{"formula": "SnHf₂STeSe₄", "sg": "P1", "xc": "PBEsol", "remark": "doubtful: it includes the strain energy of another functional's geometry", "energy of mixing ΔE_mix (reference states: Hf₂SnSSe₅ and Hf₂SnSTe₅, both in space group Cm) [meV atom⁻¹]": 5.456}
{"formula": "Hf2SnSTe3Se2", "sg": "P1", "xc": "r²SCAN+D3(BJ)", "remark": "doubtful: the cell and its end members may not have kept one structure", "energy of mixing ΔE_mix (reference states: Hf₂SnSSe₅ and Hf₂SnSTe₅, both in space group Cm) [meV atom⁻¹]": 11.06}